Computed values

| Crystal | Space group | System | Method | n(589 nm) with excitonic effects |
|---|---|---|---|---|
| C2H12F6N6Ti | C2/m | +1.2% biaxial strain in the (001) plane | G0W0+BSE | 1.474 |
| orthorhombic hafnium zirconium oxide Hf3ZrO8 | #38 | (001) biaxial strain, ε_∥ = +3%, ε_⊥ = 0 | G0W0+BSE | 2.217 |
| KNaSrCaI6 | R3 | +2% uniaxial strain along [11-20] | HSE06+BSE | 2.065 |
| tetragonal calcium zirconium oxide Ca2ZrO4 | #139 | - | HSE06+BSE | 2.121 |
| cubic NaCaPbNbO6 | #216 | with the lattice vectors of NaSrPbNbO6 | HSE06+BSE | 2.249 |
| tetragonal mercury tungsten oxide HgWO4 | #88 | - | HSE06+BSE | 2.358 |
| BaSrZr2O6 | R3m | at 15 GPa | HSE06+BSE | 2.199 |
| rhombohedral strontium titanium lead oxide Sr2TiPbO6 | #148 | - | G0W0+BSE | 2.487 |
| SrCaLu4O8 | Amm2 | - | HSE06+BSE | 2.067 |
| InAlO3 | R3c | -3% biaxial strain in the (10-10) plane, other dimensions held | G0W0+BSE | 1.924 |
| cubic magnesium tin oxide Mg6SnO8 | #225 | +0.75% (001) biaxial strain | HSE06+BSE | 1.842 |
| wurtzite MgTe | - | uniaxial strain ε = -4.5% along [11-20] | HSE06+BSE | 2.779 |